{"formula": "YScTa₂O₈", "sg": "P2, no. 3", "xc": "DFT-LDA", "remark": "doubtful: it includes the strain energy of another functional's geometry", "energy of mixing ΔE_mix (reference states: YTaO₄ and ScTaO₄, both in space group P2/c) [meV atom⁻¹]": 26.41}